DFT results

r2SCAN meta-GGA run on Ag1 Cu2 P1 S4 (space group No. 31) finished: rms displacement along one axis at 298 K (Ag) = 0.155 Å, rms displacement along one axis at 298 K (Cu) = 0.126 Å, rms displacement along one axis at 298 K (P) = 0.084 Å, rms displacement along one axis at 298 K (S) = 0.101 Å